r2SCAN+D3(BJ)-ATM run on CeSnO4 (No. 123), 1/1 SL (remark: doubtful) finished: hole mass (harmonic mean over directions) = 1.385 m_e